Simulation summary

compound	symmetry	method	remark	excess enthalpy over a mechanical mixture of Fm-3m Mg2C and Fm-3m Cd2C [meV per atom]
Mg3Cd5C4	#215	r²SCAN	doubtful: the cell and its end members may not have kept one structure	-16.49